Calculated properties

trizinc diantimonide (Zn$_3$Sb$_2$) (space group P$\bar{1}$, #2), (100) face, 4.2 Å thick layer by PBEsol => mean distance to the nearest neighbour 2.525 Å, distance between the film's outermost nuclei 3.656 Å, shortest distance between two atoms 2.469 Å
NbWS$_2$Te$_2$ (space group Cm, #8), 2D slab, number of layers: 2 by rVV10 (remark: doubtful) => work function 5.07 eV
Zn$_4$P$_6$N$_{12}$O (space group I$\bar{4}$3m, #217), Sb$_{Zn}$, 1 in every 8 substituted by LDA => net spin moment of the cell 0.998 μB, largest spin moment on one atom 0.268 μB
BaMgAsF (space group P4/nmm), (100) surface, 8.7 Å film by PBEsol => ionization energy 3.76 eV
Mo$_2$SeTe$_3$ (space group Cm, #8), 2D slab, number of layers: 2 by v2-sregTM (remark: doubtful) => ionization energy 5.28 eV
ScCu$_2$Zn$_{10}$ intermetallic (space group P$\bar{1}$, #2) by HSE03 => density of states within about 0.4 eV of the Fermi level 0.307 states/eV per atom
Mo$_3$VSe$_7$Te (space group P3m1, #156), Sb$_{Se}$ (site 7 of 7), x_Sb = 3.57% by HSE06+D3(BJ) => net spin moment of the cell 3.433 μB, largest spin moment on one atom 1.383 μB
LaYNiCu intermetallic (space group Amm2, #38), (110) face, 8.5 Å thick layer by HSE06 => calculated band gap 0.00 eV
TaPtSSe$_3$ (space group P3m1, #156), neutral Se$_{S}$, 24-atom simulation cell by r2SCAN+D3(BJ) => density of states within about 0.4 eV of the Fermi level 0.324 states/eV per atom
ScGaAl$_2$N$_4$ (scandium gallium aluminum nitride) (space group Cmmm, #65), Si$_{Ga}$, 1 in every 4 substituted by PBEsol (remark: doubtful) => net spin moment of the cell 0.400 μB, largest spin moment on one atom 0.109 μB
BaCa2MgSi2O8 (space group P-3) by LDA => mean electron effective mass 0.41 m_e
TiPdIn intermetallic, (10$\bar{1}$0)-oriented film, approximately 8 Å thick, with Zn on the outermost In sites by PBEsol => density of states within about 0.2 eV of the Fermi level 1.324 states/eV per atom
Co$_3$Ga$_2$Ge$_2$ (cobalt gallium germanide) (space group Immm, #71) by SevenNet-l3i5 (machine-learned potential) => shear modulus (Hill average) 41.61 GPa, Young's modulus (Hill average) 113.2 GPa, Poisson's ratio (Hill average) 0.360
Co2B2O5 (space group P-1), N substituting for O (site 5 of 5), 1 in 20 by HSE06 => calculated widest gap near the Fermi level 2.591 eV, calculated gap between filled and empty levels 2.591 eV, net spin moment of the cell 25 μB, largest spin moment on one atom 2.824 μB
Cd$_2$SnGeP$_3$As (space group P1, #1) by PBEsol => hole mass (harmonic mean over directions) 0.086 m_e, shear modulus (Hill average) 31.25 GPa, Young's modulus (Hill average) 80.94 GPa, highest zone-centre vibration of the computed cell 354.8 cm⁻¹, energy of mixing from Cd2Ge2P3As and Cd2Sn2P3As in the C2 structure 3.263 meV/atom, Poisson's ratio (Hill average) 0.295
Ti$_2$NbCN$_2$ (space group I4mm, #107), neutral Va$_{N}$ (next to 4 Nb and 2 Ti), 54-atom cell, μ$_i$ = μ$_i$(pure element) by HSE06 (remark: doubtful: it includes the strain energy of another functional's geometry) => formation energy 2.09 eV
In$_4$Sb$_4$Se$_3$S (space group Cm, #8) by OFR2 => hole mass (harmonic mean over directions) 0.950 m_e
MgMnC$_2$O$_6$ (space group R$\bar{3}$, #148), Cu$_{Mn}$, 1 in every 4 substituted by PBEsol+DMFT => largest lasting moment of a d shell in the paramagnet 4.856 μB, largest instantaneous moment of a d shell 4.870 μB
Ta$_2$Pd$_3$ intermetallic (space group I4/mmm, #139), Nb$_{Ta}$, 1 in every 10 substituted by PBEsol => density of states within about 0.4 eV of the Fermi level 0.682 states/eV per atom
Ru8Si9Ge3 (space group C2) by PET-MAD-S 1.6 (machine-learned potential) => elastic Debye temperature 478.6 K
FeCo2PtN (space group P4/mmm), neutral H interstitial, 30-atom cell, from the pure elements by PET-OMat-S (machine-learned potential) => formation energy 0.35 eV
Zn3Al (space group P4/mmm) by LDA => density of states within about 0.4 eV of the Fermi level 0.310 states/eV per atom
W$_2$Rh$_3$Zn intermetallic (space group P4/mmm, #123), (110) face, 3.9 Å thick layer by r2SCAN+SOC => work function 4.68 eV
TaNb2MoS8 (space group P-6m2), Sc substituting for Ta, 1 in 4 by r2SCAN+D3(BJ) => density of states within about 0.4 eV of the Fermi level 0.288 states/eV per atom, spin polarisation near the Fermi level -36.59 %, largest spin moment on one atom 0.578 μB